{"formula": "wurtzite aluminum nitride", "sg": "P6_3mc", "case": "Ga incorporated on the Al sublattice complexed with a missing Al atom, charge -1, spin 1, about C1 symmetry, nucleus: N with 2 Al at 1.86 Å and 1 Ga at 1.92 Å, 3.53 Å from the atom with the most spin", "xc": "PBEsol on HSE06 geometries", "isotropic ¹⁴N hfcc [MHz]": 11.2, "dipolar hyperfine coupling T of ¹⁴N (A∥ = A_iso + 2T) [MHz]": 14.4, "¹⁴N quadrupole coupling constant e²qQ/h [MHz]": 3.53, "net spin within the atom's Voronoi cell [electrons]": 0.638}
{"formula": "bare Pd(111)", "case": "ordered monolayer of the phosphonic acid C18H39O3P (R-PO(OH)2 → RPO3H* + ½ H2, R = octadecyl)", "xc": "r2SCAN+rVV10 on rev-vdW-DF2 geometries", "remark": "this kind of calculation missed its lab check; r2SCAN+rVV10's magnetism here may be an artefact; at one density or more, without spin, though the layer may be magnetic", "grafting density σ with minimum energy per molecule (σ = 3.81, 4.36 or 5.09) [molecules/nm²]": 3.81}
{"formula": "bond scission (CH3)2NNH2(a) → CH3N(CH2)NH2(a) + H(a) on Ru(0001) with an ethylbenzene adlayer of 1.3 molecules/nm²", "case": "1.59 nm² cell, PhEt: ethylbenzene", "xc": "r2SCAN+rVV10//rev-vdW-DF2", "remark": "the same calculation in rev-vdW-DF2 missed its lab check on clean surfaces' barriers", "forward barrier Ea,fwd, referenced to the adsorbed reactant [eV]": 0.71}
{"formula": "metathesis reaction ReF6 + BCl3 → ReClF5 + BCl2F in the gas phase", "xc": "ωB97M-V//ωB97X-D3(BJ)", "remark": "not checked against measurements; strong spin-orbit coupling is left out", "ΔHr(T = 298 K) [kJ mol⁻¹]": -49.5, "ΔG_rxn (100 °C, 1 bar) [kJ mol⁻¹]": -55.9, "ΔG_rxn (200 °C, 1 bar) [kJ mol⁻¹]": -57.4, "ΔG_rxn (300 °C, 1 bar) [kJ mol⁻¹]": -58.8, "ΔG_rxn (400 °C, 1 bar) [kJ mol⁻¹]": -60.1}
{"formula": "Si2CN4 (silicon carbodiimide nitride)", "sg": "Aea2", "case": "Ca incorporated on the C sublattice", "xc": "r²SCAN", "remark": "this charge state isn't settled", "nearest-neighbor Ca-N distance (charge state +2) [Å]": 2.39, "Ca displacement from the ideal lattice site, charge state +2 [Å]": 2.28, "nearest-neighbor Ca-N distance (charge state +1) [Å]": 2.24, "Ca displacement from the ideal lattice site, charge state +1 [Å]": 2.46, "nearest-neighbor Ca-N distance (charge state 0) [Å]": 2.26, "Ca displacement from the ideal lattice site, charge state 0 [Å]": 2.18}
{"formula": "ordered Hf0.5Zr0.5O2", "sg": "Pc", "case": "O interstitial, spin-polarized, total moment 0 μB at charge state +2 and 1 μB at charge state +1, not the lowest-energy structure but a metastable one at charge state +2", "xc": "HISS", "remark": "one charge is never the lowest (negative U)", "ΔQ (+2/+1) [amu^½ Å]": 5.57, "largest atomic displacement between the +2 and +1 charge states [Å]": 0.69}
{"formula": "α-cristobalite SiO2(101) with 4.9 single silanols per nm², then modified (OH replaced by Cl: 1.2 per nm²)", "case": "recoil ejection of Si from the surface, Si bonded to 4 O atoms of the slab and 2.77 Å lower than the highest atom, initial velocity along the outward normal, 1.63 nm² supercell, T = 0 K", "xc": "r2SCAN molecular dynamics", "remark": "not checked against measurements", "estimated outward kinetic energy Ek retained by the silicon atom after ejection by a recoil of 30.48 eV [eV]": 1.61}
{"formula": "the (101)[010] symmetric tilt grain boundary in C11b MoSi2", "case": "pulled along its normal at 0 K with the lateral lattice held, 30-site bicrystal 3.2 Å across at its narrowest with boundaries 15 Å apart, 450 eV cutoff, strain counted from the clean bicrystal's length", "xc": "r²SCAN", "most-stretched Si–Si bond length at 0% strain [Å]": 3.10, "radius of the largest empty sphere between nuclei at 0% strain [Å]": 2.1}
{"formula": "bond cleavage in SiH3N(CH3)2* giving SiH2N(CH3)2* + H* on Si-terminated C54-TiSi2(111) after preadsorption of 5.9 I atoms nm⁻²", "case": "supercell area of 1.36 nm²", "xc": "optB88-vdW//rev-vdW-DF2", "remark": "the same calculation in rev-vdW-DF2 missed its lab check on clean surfaces' barriers; the layer has a lower arrangement that the search missed; the saddle has no imaginary mode on a rigid slab; the surface itself rearranges; it binds differently on the clean surface", "transition-state energy relative to that on the clean surface, both referenced to the gas phase [eV]": 1.35}
{"formula": "decomposition of Al(CH3)2Cl* to Al(CH3)Cl* + CH3* on amidinate-covered Al/Ni-terminated NiAl(110) at 1.2 iPr-amd/nm²", "case": "1.64 nm² cell, iPr-amd: N,N'-diisopropylacetamidinate", "xc": "harmonic transition-state theory on r2SCAN+rVV10//rev-vdW-DF2", "remark": "the same calculation in rev-vdW-DF2 missed its lab check on clean surfaces' barriers; the barrier may be too high, as the path starts above the reactants' lowest state; the saddle has no imaginary mode on a rigid slab; may be too fast, as any rise to the separated fragments isn't counted", "log10(kf/s⁻¹) at 200 °C": 9.1, "log10(kf/s⁻¹) at 300 °C": 9.8, "log10(kf/s⁻¹) at 400 °C": 10.2, "log10(reaction probability per collision from the gas) at 300 °C, site blocking by the layer ignored": 0.0}
{"formula": "gas-phase dissociative electron attachment e⁻ + CoCl2(NHMe2) → CoCl(NHMe2)⁻ (as loosely held pieces) + Cl", "xc": "CCSD(T)//ωB97X-D3(BJ)", "remark": "not checked against measurements", "thermodynamic threshold energy at 0 K [eV]": 3.94}
{"formula": "amorphous indium gallium oxide with an atomic In:Ga ratio of 1:5", "case": "Ga atom (bonded to 5 O; to 4 O without the defect; 3.28 Å from the defect) at an O vacancy (charge +2; the missing O was bonded to 3 Ga; nearest metals Ga at 1.7 Å, Ga at 2.1 Å, Ga at 2.2 Å, Ga at 2.5 Å and Ga at 3.3 Å)", "xc": "HSE06 on r2SCAN geometries", "remark": "such values missed their lab check; a learned potential made the glass", "C_Q(⁷¹Ga) [MHz]": 14.6}
{"formula": "reaction Hf(MeCp)* → Hf(cyclo[C(CH2)CHCHCHCH])* + H* on Hf/N-terminated HfN(100)", "xc": "harmonic transition-state theory on RPBE//rev-vdW-DF2", "remark": "the barrier may be too low, as DFT didn't follow the whole path", "log10(kf/s⁻¹) at 200 °C": 3.7, "log10(kf/s⁻¹) at 300 °C": 5.2, "log10(kf/s⁻¹) at 400 °C": 6.3, "300 °C reverse rate constant per site at unit coverages, log10(k/s⁻¹)": 3.5}
{"formula": "bare Al(111) surface", "case": "N atom (bonded to 2 H and N, and to Al of the surface) of intact adsorbed N2H4, at a coverage of 0.91/nm²", "xc": "r2SCAN ΔSCF on r2SCAN+rVV10 geometries", "remark": "not checked against measurements", "work-function-corrected N 1s BE shift (adsorbate-free surface Φ added) relative to N bonded to 2 H and N in gas-phase N2H4 [eV]": -0.62, "initial-state part of the N 1s XPS chemical shift relative to nitrogen with 2 H and one N as bonded neighbors in N2H4 vapor (work function of the surface before adsorption added) [eV]": 2.72, "final-state term of the N 1s CLS (ref. N bound to 2 H and N in N2H4 gas, adsorbate-free surface WF added) [eV]": -3.34}
{"formula": "α-aluminium oxide", "sg": "R-3c", "case": "C incorporated on the Al sublattice complexed with Ga incorporated on the Al sublattice, charge 0, spin 1/2, about C1 symmetry, nucleus: O with 1 C at 1.38 Å, 2 Al at 1.95 to 2.15 Å and 1 Ga at 2.23 Å, 1.38 Å from the atom with the most spin", "xc": "r2SCAN on HSE06 geometries", "remark": "this charge is never the stable one", "nuclear quadrupole coupling constant of ¹⁷O [MHz]": -9.07, "net spin within the atom's Voronoi cell [electrons]": 0.064}
{"formula": "4H-silicon carbide", "sg": "P6_3mc", "case": "Cl incorporated on the C sublattice complexed with Sc incorporated on the Si sublattice, 4H polytype, charge 0, Cs symmetry, atom: the defect's Cl, with 3 Si and 1 Sc as neighbours", "xc": "r²SCAN", "highest local vibrational mode (LVM) frequency with only this atom allowed to move [cm⁻¹]": 308, "single-atom vibrational frequency along the axis of intermediate stiffness with all other atoms frozen [cm⁻¹]": 285, "Einstein wavenumber along the softest principal axis (all other atoms fixed) [cm⁻¹]": 251, "largest wavenumber from the one-atom partial Hessian (rest of the 96-site supercell frozen, one k-point) [cm⁻¹]": 305}
{"formula": "interstitial H in amorphous Ga-Zn-O with an Ga/Zn atomic ratio of 1/5", "case": "N = 150 atoms, sample 2", "xc": "r²SCAN", "remark": "a learned potential made the glass; not checked against measurements", "average energy across every O site relative to the most stable form found, +1 charge state [eV]": 1.17}
{"formula": "crystalline BAs (F-43m) containing 6.25 C_B impurities per hundred B sites (2.3×10²¹ cm⁻³)", "case": "non-SOC calculation, ordered array of neutral impurities, host at its undoped r2SCAN lattice constants", "xc": "r²SCAN", "remark": "not checked against measurements; the band is ill-defined at some k-points", "band velocity at EF normalised to the undoped value after correction for band folding by the dopant array": 0.91, "Fermi-surface spectral weight of the unfolded band [%]": 73, "site-projected band weight on C (Fermi surface) [%]": 11, "host band weight on the substitution site before doping (at the Fermi surface) [%]": 2.8}
{"formula": "tetragonal-phase (P4mm) PbTiO3 (001) capacitor with a SrO-ended SrRuO3(001) lower electrode and a Pt(001) upper electrode, shorted", "case": "17 cation planes thick, ending in TiO2, cubic perovskite SrRuO3 and fcc Pt strained to fit the film, abrupt single-domain model, polarized away from the top interface, reached by spontaneous reversal from the opposite polarity, planes counted from the interface that the polarization points away from", "xc": "r2SCAN+rVV10", "remark": "not checked against measurements", "N(EF) in cation plane 1 [per eV per cation]": 0.055, "N(EF) in cation plane 2 [per eV per cation]": 0.0055, "N(EF) in cation plane 3 [per eV per cation]": 0.0029, "N(EF) in cation plane 4 [per eV per cation]": 0.00012, "N(EF) in cation plane 5 [per eV per cation]": 9.5e-05, "N(EF) in cation plane 6 [per eV per cation]": 8.1e-06}
{"formula": "InGaZnO4 (R3m) containing 1.4×10²¹ cm⁻³ of Sb_Ga defects (11.1% of Ga sites)", "case": "crystal with separate Ga and Zn layers, neutral dopants in a periodic supercell, undoped r2SCAN lattice parameters, Cs site symmetry, without SOC", "xc": "HSE06 on r2SCAN geometries", "remark": "not checked against measurements; another form is close in energy, and other methods may prefer it", "zone-folding-corrected conduction-band group velocity relative to the undoped band's, at the Fermi level that one electron per dopant would give": 0.92, "Bloch spectral weight of the unfolded CB where EF would lie if each dopant donated one electron [%]": 74, "Sb contribution to the conduction band at the energy reached by filling it with one electron per dopant [%]": 5.3, "fraction of the conduction band on the replaced host atom prior to doping, at the filling level for one electron per dopant [%]": 1.8}
{"formula": "zincite (zinc(II) oxide)", "case": "Pt incorporated on the Zn sublattice, q = -1, spin 1/2, with off-center relaxation of Pt, defects at 1×10²⁶ m⁻³, 300 K, single-mode relaxation-time approximation, phonon-electron scattering omitted", "xc": "PBEsol (partly with r2SCAN force constants) + T-matrix and Boltzmann transport", "remark": "the same calculation in r2SCAN missed its lab check on dopants that give free carriers; the defect's scattering is probably a little low; leaves out scattering by the defect's spin or reorientation", "phonon frequency at 50% cumulative lattice thermal conductivity [THz]": 2.7, "MFP below which phonons contribute 50% of the lattice thermal conductivity [nm]": 23}
{"formula": "amorphous InGaZnO_x (In/Ga/Zn molar ratio 1/2/1)", "case": "O atom (of those within 4 Å) whose 1s level changes most at an O vacancy (charge +2)", "xc": "r2SCAN with a full core hole", "remark": "such values missed their lab check; a learned potential made the glass; some sites aren't minima in HSE06; some sites include a lasting rearrangement of the glass", "photon energy at which the O K-edge absorption cross-section rises to 0.25 Mb (mean of the 3 sites where the absorber is bonded to 3 Ga, 1 eV broadening, calibrated on the experimental ZnO peak) [eV]": 532.38, "mean E_onset at the O K edge (3 sites bonded to 2 In + 1 Ga, threshold 0.25 Mb, broadening 1 eV, calibrated to expt. ZnO peak) [eV]": 531.56, "mean E_onset at the O K edge (3 sites bonded to 1 In + 2 Ga, threshold 0.25 Mb, broadening 1 eV, calibrated to expt. ZnO peak) [eV]": 532.07, "O K-edge onset for O bonded to 1 In + 2 Ga + 1 Zn (σ = 0.25 Mb, 1 eV broadening, calibrated to expt. ZnO peak, avg. of 4 sites) [eV]": 532.19, "site-averaged O K-edge XANES centroid (34 sites, range 528–548 eV, broadening 1 eV, aligned to the experimental ZnO peak) [eV]": 538.52, "spectral centre of mass of the O K-edge absorption (528 to 548 eV, 1 eV smearing, calibrated using the measured peak of ZnO, minimum among 34 sites) [eV]": 538.15}
{"formula": "amorphous In-Ga-Zn oxide (In:Ga:Zn = 1:3:6)", "case": "O atom (bonded to 1 Ga and 2 Zn; 2.98 Å from the defect) at an O vacancy (charge 0; the missing O was bonded to 1 Ga and 3 Zn; nearest metals Zn at 1.4 Å, Ga at 1.6 Å, Zn at 2.4 Å, Zn at 2.6 Å and Zn at 3.3 Å)", "xc": "LAK on r2SCAN geometries", "remark": "such values missed their lab check; a learned potential made the glass; includes a lasting rearrangement of the glass", "nuclear quadrupole coupling constant C_Q of ¹⁷O [MHz]": 4.60}
{"formula": "near-interface Ga vacancy, Al2O3 on As-terminated (001) In0.5Ga0.5As", "case": "8.3 Å into the In0.5Ga0.5As from interface 1, the upper As-terminated (001) face of In0.5Ga0.5As against Al2O3, at a site bonded to 4 As, Fermi level at the VBM of In0.5Ga0.5As, against α-Ga", "xc": "r²SCAN", "remark": "one site in one model; the defect moves or rebonds away from this site; not checked against measurements", "E_f (q = 0) [eV]": 3.33}
{"formula": "bare Ge(100), with buckled dimers (p(2×2))", "case": "C atom (in C6H18N3Zr; bonded to 3 H and N; C-N 1.47 Å) of the adsorbed product of the step Zr(NMe2)4 → Zr(NMe2)3* + NMe2*, coverage 0.78 per nm²", "xc": "PBEsol ΔSCF on r2SCAN+rVV10 geometries", "remark": "not checked against measurements; the product may have lower forms", "C 1s chemical shift relative to C bonded to 3 H and N in gaseous tetrakis(dimethylamido)zirconium, averaged over 8 such atoms [eV]": -0.11}
{"formula": "periclase (magnesia)", "case": "interstitial Co, minimum-energy geometry along the jump path", "xc": "PBEsol", "remark": "a rival form or path lies close; the supercell may bias an open shell's anisotropy; not checked against measurements", "lowest diagonal component of the elastic dipole tensor in its principal axes, for charge state +1 and a Fermi level at the valence band edge (positive if it swells the crystal) [eV]": 21.9, "intermediate principal double-force moment of the defect (elastic dipole, positive = expansive), charge +1, Fermi level at the top of the valence band [eV]": 22.5, "highest elastic dipole principal value for the defect with charge +1, Fermi level at the top of the valence band (expansion positive) [eV]": 22.5}
{"formula": "polar Pca2₁ HfO2 with cation-site fractions of 3.12% Ca and 3.12% W", "case": "mechanically free, single Hf30CaWO64 SQS, monodomain, long axis as 1, polarization as 3, sign of P taken from the fluorite reference", "xc": "r2SCAN+rVV10", "remark": "not checked against measurements", "piezoelectric constant e33 [C/m2]": -1.43, "piezoelectric constant e31 [C/m2]": -1.88, "piezoelectric constant e32 [C/m2]": -1.50, "piezoelectric constant e15 [C/m2]": -0.26, "piezoelectric constant e24 [C/m2]": 0.64}
{"formula": "gas-phase dissociation GeMe2(NMe2) → GeMe(NMe2) + CH3", "xc": "CCSD(T)//ωB97X-D3(BJ)", "remark": "not checked against measurements", "bond dissociation energy D_0 [eV]": 1.43}
{"formula": "A-type lanthanum(III) oxide", "case": "N incorporated on the O sublattice, total magnetic moment 1 μB for q = 0 and 0 μB for q = -1", "xc": "HISS", "remark": "the host also self-traps holes; such values missed their lab check", "0 K emission peak width (FWHM) for capture of a VBM hole by the -1 charge state [eV]": 0.44}
{"formula": "ordered Ga0.125Al0.875N", "sg": "Cm", "case": "vanadium incorporated on the Al sublattice, ordered alloy, Wyckoff position 4b coordinated by 4 N atoms at 1.89 Å on average, in the growth limit that minimizes the defect formation energy, with V and Al chemical potentials of -1.41 and -1.96 eV referenced to the pure elements", "xc": "r2SCAN with HSE06 band edges", "remark": "not checked against measurements", "E_form at the VBM (q = +2) [eV]": -2.74, "E_form at the VBM (q = +1) [eV]": -1.04, "E_form at the VBM (q = 0) [eV]": 1.52, "E_form at the VBM (q = -1) [eV]": 6.30, "E_form at the VBM (q = -2) [eV]": 11.98, "formation energy with the Fermi level at midgap [eV]": 1.52}
{"formula": "insertion WF6(g) + SiHCl(g) → W(SiHClF)F5(g)", "xc": "ωB97M-V//ωB97X-D3(BJ)", "transmission coefficient κ (Eckart tunneling, highest TS, 100 °C)": 1, "transmission coefficient κ (Eckart tunneling, highest TS, 200 °C)": 1, "transmission coefficient κ (Eckart tunneling, highest TS, 300 °C)": 1, "transmission coefficient κ (Eckart tunneling, highest TS, 400 °C)": 1}
{"formula": "hydroxylated anatase TiO2(001), OH_t density = 4.7 nm⁻² (t = terminal)", "case": "reaction (O)2Ti(NMe2)2* + H2O → (O)2Ti(NMe2)(OH)* + HNMe2 (co-reactant's ligand exchange; following O-H* + Ti(NMe2)4 → O-Ti(NMe2)3* + HNMe2 and then O-H* + O-Ti(NMe2)3* → (O)2Ti(NMe2)2* + HNMe2; the grafted Ti is bonded to two O of the surface), 1.28 nm² supercell", "xc": "RPBE//r2SCAN+rVV10", "remark": "not checked against measurements; the starting fragment isn't quite the equation's", "ΔE_rxn from the separated reactants to the separated products [eV]": -0.49, "reaction energy to the adsorbed product state, referenced to the separated reactants, before desorption [eV]": -0.64, "desorption energy of the gaseous product [eV]": 0.15}